Simulation summary

1. YC [No. 194]: PBEsol formation energy from the elements 0.29 eV per atom
2. Ge2O3 [No. 62]: rev-vdW-DF2 formation energy from the elements -1.51 eV per atom
3. Y2SeH4 [No. 166]: RPA@r2SCAN (remark: doubtful: it includes the strain energy of another functional's geometry) formation energy from the elements -1.10 eV per atom
4. InCdAsS [No. 160]: PBEsol formation energy from the elements -0.39 eV per atom
5. MoMg3N3 [No. 63]: PET-OMAD-S (machine-learned potential) formation energy from the elements -0.68 eV per atom
6. Ru7Ni [No. 225]: revTPSS (remark: doubtful: it includes the strain energy of another functional's geometry) formation energy from the elements 0.15 eV per atom
7. LiAu6Fe2 [No. 12]: mBEEF (remark: doubtful: it includes the strain energy of another functional's geometry) formation energy from the elements -0.16 eV per atom
8. Sn2Ge5Te7 [No. 166]: LDA formation energy from the elements -0.17 eV per atom